* NbCo2Ga (space group Fm-3m): BEEF-vdW average DOS within approximately ±0.2 eV of the Fermi level 0.264 states/eV per atom, mean magnitude of the group velocity on the Fermi surface 3.619 10⁵ m/s, spin polarization near EF 86.74 %, maximum site-projected spin moment 1.017 μ_B
* CoPtGe, (010) surface slab, ca. 9 Å thick, in the ordered crystal's own setting: hybrid DFT (HSE06) computed band gap 0.0 eV
* (001)-oriented ScCa2O3 surface (space group Immm, no. 71), d_slab = 4.9 Å: hybrid DFT (HSE06) (remark: doubtful: it includes the strain energy of another functional's geometry) surface energy 0.7 J/m2
* Ga4In3As2Sb5 (space group P1, no. 1), sulfur atom occupying an arsenic lattice site (next to 3 Ga and 1 In), 1-in-4 replacement: N12 (remark: doubtful) substitutional energy 0.1 eV
* Zn2SnMgO4 (space group Cm, no. 8), gold atom occupying a zinc lattice site (site 2 of 2), 1-in-8 replacement: DFT (PBEsol) substitutional energy 2.4 eV
* CsClF2 (space group R-3m, no. 166), neutral missing chlorine atom, cell size N_atoms = 32: DFT (r2SCAN) net magnetic moment of the simulation cell (spin only) 1 μ_B, maximum site-projected spin moment 0.238 μ_B
* MoW2N3 (space group P-6m2, no. 187), boron atom occupying a nitrogen lattice site (next to 6 W), 1-in-12 replacement: MS2 average DOS within approximately ±0.4 eV of the Fermi level 0.469 states/eV per atom
* Ni3Pd (space group P4/mmm, no. 123): MEAM (force field) lowest optical phonon frequency at Γ (imaginary shown as negative) 123.6 1/cm
* ZrMnSrN3, (110) surface slab, ca. 9 Å thick, in the ordered crystal's own setting: hybrid DFT (HSE06) (remark: doubtful: this k-mesh is coarse for a metal) electron affinity χ 2.3 eV
* AgBC4PN3 (space group R3m, no. 160): hybrid DFT (HSE06) shear modulus (VRH average) 4.60 GPa, VRH Young's modulus 13.15 GPa, Voigt-Reuss-Hill Poisson ratio ν_VRH 0.428, longitudinal wave velocity of the polycrystalline aggregate 4.388 km/s, shear sound speed (polycrystalline) 1.553 km/s, Debye characteristic temperature from elastic data 190.9 K
* In2S3 (space group P21/m, no. 11): WC (remark: doubtful: it includes the strain energy of another functional's geometry) formation energy per atom -0.6 eV per atom [experimental value: In2S3 (I41/amd): formation enthalpy = -356 kJ/mol]
* ordered Zr0.75Ti0.25S2, neutral missing sulfur atom (next to 3 Zr) in a sheet, cell size N_atoms = 36: hybrid DFT (HSE06) (remark: doubtful) electron affinity χ 5.0 eV
* HfSiGe5C7 (space group Cm, no. 8): DFT (r2SCAN) formation energy per atom 0.2 eV per atom
* PtSe2Br2 (space group C2/m, no. 12), atomically thin sheet, thickness of 3 layers: HSE06+D3 nearest-neighbor distance averaged over all atoms 2.428 Å, geometric thickness (center to center of the outermost atoms) 19.11 Å, average layer-to-layer distance 7.222 Å
* (100)-oriented ordered GaAs0.8Sb0.2 surface (space group I-4, no. 82), d_slab = 18.2 Å: sX-LDA valence band maximum below the vacuum level 5.0 eV
* PdCr2Te6 (space group P-31m, no. 162): hybrid DFT (HSE06) net magnetization 0.6 μB/atom
* BiNbZr3, (001) surface slab, approximately 11 Å thick, indexed in the ordered unit cell, with As on the outermost Bi sites: DFT (PBEsol) nearest-neighbor distance averaged over all atoms 2.760 Å, geometric thickness (center to center of the outermost atoms) 8.345 Å, distance from a substituted site to the nearest host atom in the film 2.694 Å
* ZnN2H4Te (space group P21, no. 4), neutral missing hydrogen atom (site 3 of 4), cell size N_atoms = 32: hybrid DFT (HSE06) (remark: doubtful: differences from other cells or methods may come from unequal k-meshes, smearings or other settings) maximum site-projected spin moment 0.261 μ_B
* TiHf2NbTe8 (space group P1), Br substituting for Te (site 8 of 8), 1 in 16: r2SCAN+D3(BJ) substitutional energy -0.7 eV
* (010)-oriented VNbTa3 surface (space group C2/m, no. 12), d_slab = 6.8 Å: DFT (r2SCAN) average DOS within approximately ±0.2 eV of the Fermi level 1.327 states/eV per atom
* Ba3Ta2O7 (space group I4/mmm), neutral Ta vacancy, 24-atom cell: TM average DOS within approximately ±0.4 eV of the Fermi level 0.350 states/eV per atom
* (110)-oriented NiPt4 surface (space group I4/m, no. 87), d_slab = 4.3 Å: DFT (r2SCAN) net magnetization 0.7 μB/atom
* Ca3MgN (space group Pm-3m): DFT (r2SCAN) lattice constant a 5.000 Å
* In3Ga2N5 (space group Cm), neutral N interstitial, 30-atom cell, from the pure elements: DFT (LDA) (remark: doubtful: it includes the strain energy of another functional's geometry) E_form 2.4 eV